Calculated properties

Co [Fm-3m, cubic], free-standing wire, 1.27 nm across and running along [110],, 30 atoms per unit cell by RPBE on rescaled PBEsol geometries (remark: this method missed its lab check on elements' work functions) => Φ 4.36 eV
MoP [P-6m2], free-standing 3.02 nm thick (0001) film, 19 atomic layers, both faces Mo-terminated, with 5.5 O atoms/nm² adsorbed in an ordered layer on the top face by PBEsol on rescaled r²SCAN geometries (remark: this method missed its lab check on elements' work functions) => electron work function W, mean of the top and bottom sides 4.51 eV
Al3Hf [I4/mmm], free-standing 0.44 nm diameter [001] nanowire, D022 structure, 8 atoms per repeat, as Al6Hf2 by RPBE on rescaled r²SCAN geometries (remark: this method missed its lab check on elements' work functions; partly reconstructed from the ideal cut) => Φ 4.04 eV
Al3Os2 [I4/mmm, tetragonal], free-standing wire, 0.63 nm across and running along [110],, 10 atoms per unit cell, composition Al6Os4 by r2SCAN (remark: this method missed its lab check on elements' work functions; magnetic here, unlike the bulk, perhaps spuriously) => Φ 4.15 eV
CoSi [P213, cubic], suspended (110)-oriented film, 0.62 nm in thickness,, 12 atomic layers, Si-terminated on both faces and cut 0.58 Å above the next Co/Si layer, with an ordered F adlayer of 3.7 atoms/nm² on the top face by PBEsol on rescaled r²SCAN geometries (remark: this method missed its lab check on elements' work functions) => electron work function W, mean of the top and bottom sides 5.12 eV
Ir(100) slab, initially bare, with I surface coverage of 10.2 atoms per square nanometre, surface unit cell of 1.18 nm² by rev-vdW-DF2//r²SCAN+rVV10 (remark: a rebuilt layer, which a real surface needn't reach; r2SCAN+rVV10 missed its lab check on level shifts) => surface work function 5.89 eV, work-function difference, modified minus unmodified surface 0.08 eV
Pd2Si [P-62m, hexagonal], suspended (0001)-oriented film, 1.25 nm in thickness,, 7-atomic-layer slab, Pd/Si termination on both sides, each cut 1.75 Å above the adjacent Pd/Si layer by PBEsol on rescaled r²SCAN geometries (remark: this method missed its lab check on elements' work functions) => Φ 4.55 eV
W2N [I41/amd], free-standing 0.48 nm diameter [001] nanowire, 12 atoms per repeat, as W8N4 by PBEsol on rescaled r²SCAN geometries (remark: this method missed its lab check on elements' work functions; counted from a Fermi level inside its gap) => Φ 3.80 eV
NbAs [I41md, tetragonal], suspended (112)-oriented film, 0.68 nm in thickness,, asymmetric slab of 6 atomic layers, ordered N adlayer (3.2 atoms/nm²) on the Nb-terminated top surface by r2SCAN (remark: this method missed its lab check on elements' work functions; magnetic here, unlike the bulk, perhaps spuriously) => electron work function W, mean of the top and bottom sides 4.76 eV
initially bare Ag(100), after adsorbing 12.0 O per nm², 1.33 nm² cell by RPBE//r²SCAN+rVV10 (remark: a rebuilt layer, which a real surface needn't reach; r2SCAN+rVV10 missed its lab check on level shifts) => surface work function 4.41 eV, work-function difference, modified minus unmodified surface 0.36 eV
TiAl3 [I4/mmm, tetragonal], suspended (101)-oriented film, 2.88 nm in thickness,, D0_22, 33-layer slab, both surfaces Al-terminated, cleavage plane 0.87 Å above the next Al plane by RPBE on rescaled r²SCAN geometries (remark: this method missed its lab check on elements' work functions) => Φ 3.95 eV
Mo(211) slab, initially bare, with Br surface coverage of 4.1 atoms per square nanometre, surface unit cell of 0.97 nm² by RPBE//r²SCAN+rVV10 (remark: r2SCAN+rVV10 missed its lab check on level shifts; r2SCAN+rVV10's magnetism here may be an artefact) => surface work function 4.50 eV, work-function difference, modified minus unmodified surface 0.56 eV
NbSi2 [P6222, hexagonal], suspended (10-10)-oriented film, 0.79 nm in thickness,, 11 atomic planes, both surfaces truncated at the Si plane 0.66 Å above the next Si plane by RPBE on rescaled r²SCAN geometries (remark: this method missed its lab check on elements' work functions) => Φ 4.32 eV
Ru [P63/mmc], free-standing 0.68 nm thick (11-20) film, 5 atomic layers, with 5 Cl atoms/nm² adsorbed in an ordered layer on the top face by RPBE on rescaled r²SCAN geometries (remark: this method missed its lab check on elements' work functions) => electron work function W, mean of the top and bottom sides 4.75 eV
Nb3Al [Pm-3n], free-standing 0.58 nm diameter [110] nanowire, 11 atoms per repeat, as Al3Nb8 by PBEsol on rescaled r²SCAN geometries (remark: this method missed its lab check on elements' work functions; partly reconstructed from the ideal cut) => Φ 3.66 eV
Cu(100) slab, initially bare, with F surface coverage of 23.7 atoms per square nanometre, surface unit cell of 1.01 nm² by rev-vdW-DF2//r²SCAN+rVV10 (remark: a rebuilt layer, which a real surface needn't reach; r2SCAN+rVV10 missed its lab check on level shifts) => surface work function 6.81 eV, work-function difference, modified minus unmodified surface 2.05 eV